First-principles data

Hg2MgBe2Se3Te2 in #8 by r2SCAN -> Be–neighbour distance averaged over the 4 closest atoms 2.365 angstrom, Mg–neighbour distance averaged over the 4 closest atoms 2.699 angstrom
Sn3Si2 in Cm, neutral Sn vacancy (site 1 of 6), 30-atom cell, Si-rich by MS1 (remark: doubtful: it includes the strain energy of another functional's geometry) -> formation energy E_f 1.6 eV
LaPb in #141 by HSE06 -> calculated bandgap energy 0.0 eV
Cu2ZnAl2 in #13, Mg_Zn defect, 1-in-6 replacement by r2SCAN+D3(BJ) -> electronic density of states near the Fermi level (within about 0.4 eV) 0.228 states/eV per atom
Ni5Cu3In4 in #156, Au_Cu defect (next to 5 In and 9 Ni), 1-in-9 replacement by SevenNet-0 (machine-learned potential) -> substitution energy E_sub 0.1 eV
CsO4Br(001) surface in #141, 18.5 Å thick film by BLYP -> E_vac − E_CBM 3.4 eV
Li2UN2 in #164, P_N defect, 1-in-18 replacement by PBEsol+D4 (remark: doubtful: it includes the strain energy of another functional's geometry) -> substitution energy E_sub 2.0 eV
HfSnGeSiO8 in #44 by SevenNet-l3i5 (machine-learned potential) -> formation energy -2.2 eV/atom
ordered Rb0.5K0.5ZnP(11-20) surface in #164, 4.0 Å thick film by HSE12 -> calculated direct gap Eg,dir 2.231 eV
RbAlSe2 in #40 by PET-MAD-S 1.6 (machine-learned potential) -> formation energy -1.3 eV/atom
ordered CuGa0.5Al0.5Se2 in #121, Zn_Al defect, 1-in-5 replacement by HSE06 (remark: doubtful: it includes the strain energy of another functional's geometry) -> substitution energy E_sub 1.3 eV
InCoTiSe3 in #11, neutral Co_i defect, 36-site supercell, all Δμ = 0 relative to the elemental phases by HSE06 (remark: doubtful: it includes the strain energy of another functional's geometry) -> formation energy E_f 0.2 eV